DFT results

| Compound | Space group | Case | Theory | Remark | Result |
|---|---|---|---|---|---|
| Hf2MgC | R-3m, rhombohedral | substitutional Si impurity at the C site, 1/13 substitution | r²SCAN | - | electronic DOS in a window of about ±0.4 eV centered on the Fermi energy 0.431 states/eV per atom |
| SnAg3Se3 | R-3, rhombohedral | neutral Sn on the Ag site, 28 atoms per supercell | r2SCAN+rVV10 | - | electronic DOS in a window of about ±0.4 eV centered on the Fermi energy 0.188 states/eV per atom |
| hexagonal germania | - | substitutional Cd impurity at the Ge site, x_Cd = 16.7% | LDA | - | total spin moment per cell 2 μ_B; largest local magnetic moment (spin contribution) 0.548 μ_B |
| GaCuGe | F-43m, cubic | (110) slab, 4.1 Å thick | PET-MAD-S 1.6 (machine-learned potential) | - | surface formation energy 0.88 J/m2 |
| D03 Ta3W | Fm-3m, cubic | - | MS-PBEl | doubtful | optical reflectivity at a wavelength of 589 nm 49.60 %; n at 589 nm 2.966; optical extinction coefficient at a wavelength of 589 nm 2.795; optical extinction coefficient at a wavelength of 193 nm 3.658 |
| Ti2GaC | R3m | - | LDA | - | electronic DOS in a window of about ±0.4 eV centered on the Fermi energy 0.436 states/eV per atom |
| AcOH | R-3m, rhombohedral | (10-10) slab, 3.6 Å thick | BEEF-vdW | - | electron affinity χ 2.24 eV |
| BiIn2Sr | - | film, in (100) orientation,, ~10 Å thick, indexed on the ordered crystal's axes, outermost In replaced by Tl | GGA-PBEsol | - | average nearest-neighbour interatomic distance 3.162 angstrom; thickness d from the bottommost to the topmost atom 7.875 angstrom; distance from a substituted site to the nearest host atom in the film 3.271 angstrom |
| CdPbOCl2 | P21/c, monoclinic | (010) slab, 12.0 Å thick | HSEsol | - | calculated electronic band gap 4.49 eV |
| SnIn | Pmmn, orthorhombic | - | GGA-PBEsol | - | electronic DOS in a window of about ±0.2 eV centered on the Fermi energy 0.460 states/eV per atom; average Fermi velocity 10.96 10⁵ m/s |
| IrTaSi | Pnma, orthorhombic | (001) slab, 3.6 Å thick | HSE12s | doubtful: it includes the strain energy of another functional's geometry | surface formation energy 3.00 J/m2 |
| Ga3Co4Fe | P4/mmm, tetragonal | neutral Co on the Ga site (8-fold site), 32-atom supercell, referenced to the pure elements | PET-OMat-S (machine-learned potential) | - | formation energy E_f 0.82 eV |
| GeNO2 | Pm | P substituting for Ge (site 2 of 2), 1 in 8 | rVV10 | doubtful: the moment doesn't fit the electron count, so bands are partly filled on this k-mesh | total spin moment per cell 0.555 μ_B; largest local magnetic moment (spin contribution) 0.027 μ_B |
| Cu2Pd3V | P4/mmm, tetragonal | - | HSE06 | doubtful: it includes the strain energy of another functional's geometry | formation energy -0.22 eV atom⁻¹ |
| Ag2SnS2Te | Cmc21 | (100) surface, 12.3 Å film | HSE06 | - | calculated electronic band gap 1.99 eV |
| MoVTaC2 | R3m, rhombohedral | neutral Mo on the vanadium site, 35 atoms per supercell | r2SCAN+SOC | - | electronic DOS in a window of about ±0.4 eV centered on the Fermi energy 0.579 states/eV per atom |
| Ga10AgLa2 | C2/m, monoclinic | - | WC | - | electronic DOS in a window of about ±0.4 eV centered on the Fermi energy 0.315 states/eV per atom |
| ordered Cs1.5Rb0.5CdSnTe4 | P222, orthorhombic | - | GGA-PBEsol | - | formation energy -0.63 eV atom⁻¹ |
| Sc2Sb | P4/nmm | (101) surface, 3.7 Å film | HISS+SOC | doubtful: it includes the strain energy of another functional's geometry | surface formation energy 1.50 J/m2 |
| ordered Cd0.375Hg0.125Zn0.5S | Pm, monoclinic | substitutional Li impurity at the Zn site (site 1 of 4), 1/8 substitution | HSE06 | doubtful: it includes the strain energy of another functional's geometry | substitution energy 0.93 eV |
| CoFeMn2 | R3m, rhombohedral | - | r²SCAN | doubtful | formation energy 0.12 eV atom⁻¹ |
| Al3Zr5N | P63/mcm, hexagonal | substitutional C impurity at the N site, 1/4 substitution | GGA-PBEsol | - | substitution energy 2.09 eV |
| RhY2Mg | P4/mmm, tetragonal | substitutional Ca impurity at the Mg site, 1/8 substitution | GGA-PBEsol | - | substitution energy 0.66 eV |
| In7GaSe8 | P3m1 | neutral Se vacancy (site 8 of 8), 48-atom cell, from the pure elements | SCAN+rVV10 | doubtful: it includes the strain energy of another functional's geometry | formation energy E_f 2.45 eV |